First-principles data

When PbS2SeSn2 in Cmcm, orthorhombic is calculated with r²SCAN+rVV10 (remark: doubtful: the cell and its end members may not have kept one structure), the energy of mixing from Pb3S2Se and Sn3S2Se in the I4/mmm structure is -0.005 meV/atom.